{"formula": "C-doped SiGe (F-43m, 7.3×10²⁰ cm⁻³, 3.12% of Si sites substituted)", "case": "ordered alloy, neutral dopants in a periodic supercell, undoped r2SCAN lattice parameters, without SOC", "xc": "TASK on r2SCAN geometries", "remark": "not checked against measurements", "height of the L valley above the bottom of the conduction band in the pure host [eV]": 0.541}
{"formula": "C-doped GaAs (F-43m, 6.9×10²⁰ cm⁻³, 3.12% of As sites substituted)", "case": "neutral dopants in a periodic supercell, undoped r2SCAN lattice parameters, without SOC", "xc": "LAK on r2SCAN geometries", "remark": "not checked against measurements", "height of the L valley above the bottom of the conduction band in the pure host [eV]": 0.269, "shift of the L-point conduction band valley relative to E_C after doping [eV]": 0.195}